DFT results

Within PBE, Ge4Si in #44 is found to have a mean atomic volume of 23.3 Å³/atom.

When the (110) surface of GaAs (F-43m) is measured, the surface energy is 0.86 J/m² (zinc-blende, (110) face). Within PBE, a (1 1 0)-oriented surface of GaAs (gallium monoarsenide) (6.1-Å-thick slab) is found to have an E_surf of 0.60 J/m2.

Within PBEsol, the anticotunnite sodium monosulfide(0 0 1) surface (8.3-Å-thick slab) is found to have a valence band maximum below the vacuum level of 3.80 eV.

the ScInN2(10-10) surface in #166 (3.8-Å-thick slab) was studied in PET-OMat-S (machine-learned potential), where its E_surf equals 1.50 J/m2.

Within PBE, YSc2N3 in #47 is found to have a compression modulus of 181 GPa.

Fe7Co4Ni3 in #123 was studied in PBE, where its density of states within about 0.4 eV of the Fermi energy equals 1.046 states/eV per atom, its spin polarization ratio near the Fermi energy equals -69.65 % and its largest on-site spin moment equals 2.707 μB.

the ε-Ag3Sn(1 0 0) surface in #59 (9.6-Å-thick slab) was studied in r2SCAN, where its average distance from each atom to its closest neighbor equals 2.931 Å, its slab thickness between the outermost nuclei equals 7.376 Å and its min. internuclear distance equals 2.907 Å.

Br(Cl) in fluorite-type strontium dichloride in #225 (substitution level 1/16) was studied in r2SCAN, where its a equals 7.022 Å, its mean dopant–neighbour distance over the 4 closest atoms equals 3.092 Å and its ΔV/V (per-atom volumes) equals 1.220 %.